First-principles data

Within harmonic transition-state theory on rev-vdW-DF2, SiI2N(C(CH3)(NCH3))(CH3)* → SiIN(C(CH3)(NCH3))(CH3)* + I* on the Ni-terminated δ-Ni2Si(100) surface (b < a < c) (remark: this method missed its lab check on barriers; an adsorbate has partly split) is found to have a log10(k_rev/s⁻¹) at 300 °C, per site at unit coverages of 2.2.